DFT results

SiH3CH3 adsorbed on Ru/Si-terminated CsCl-type RuSi(110) precovered with 6.2 CO per nm², 0.97 nm² cell by rev-vdW-DF2 (remark: it may split as it lands) → Bader net charge Q_ads 0.12 e, Δφ on adsorption -0.49 eV, highest-frequency harmonic mode of the adsorbate 3048 cm-1
CF4 adsorbate on a hydroxylated In2O3(111) surface (bixbyite structure) with a bridging OH coverage of 3.4 per nm², coverage 0.56 per nm², intact by r2SCAN+rVV10 → sum of the net atomic Bader charges over the adsorbate -0.03 e, change in vacuum level on adsorption -0.07 eV
CH4 on Al/Co-terminated CoAl(110) with 7.7 preadsorbed CH3 per nm², 0.91 nm² cell by rev-vdW-DF2 → Bader net charge Q_ads -0.01 e, Δφ on adsorption -0.06 eV, highest-frequency harmonic mode of the adsorbate 3059 cm-1
Hf(NMe2)4 adsorbed on GaN(10-10), with one F on each top Ga and one H on each top N, coverage 1.01 per nm², intact by r2SCAN+rVV10 (remark: at best metastable, as a reacted form is lower in r2SCAN+rVV10) → sum of the net atomic Bader charges over the adsorbate 0.28 e, change in vacuum level on adsorption -1.15 eV
atomic H adsorbed on Al/Ni-terminated NiAl(110) precovered with 6.4 O per nm², 0.94 nm² cell by rev-vdW-DF2 (remark: the search may have missed a lower arrangement of the layer) → Bader net charge Q_ads -0.44 e, Δφ on adsorption 0.00 eV, highest-frequency harmonic mode of the adsorbate 1110 cm-1
Si2H6 on Si-terminated Mo3Si(110) with 3.7 preadsorbed N(CH3)2 per nm², 1.35 nm² cell by rev-vdW-DF2 (remark: the layer rearranges into a higher form than its reference, and a lower one may exist; an adsorbate has partly split; an adsorbed state may be short-lived; the search may have missed a lower arrangement of the layer) → Bader net charge Q_ads -0.58 e, Δφ on adsorption 0.50 eV, highest-frequency harmonic mode of the adsorbate 2090 cm-1
Ru(EtCp)2 adsorbed on Ru(0001) precovered with 7.5 CO per nm², 1.59 nm² cell by rev-vdW-DF2 → Bader net charge Q_ads 0.41 e, Δφ on adsorption -1.33 eV, highest-frequency harmonic mode of the adsorbate 3155 cm-1
GaMe3-adsorbed clean Ni(100) slab, coverage 1.04 per nm², intact by r2SCAN+rVV10 (remark: at best metastable, as a reacted form is lower in r2SCAN+rVV10) → sum of the net atomic Bader charges over the adsorbate -0.15 e, ΔΦ -0.57 eV, absolute value of the Hirshfeld magnetic moment on the adsorbate 0.05 μ_B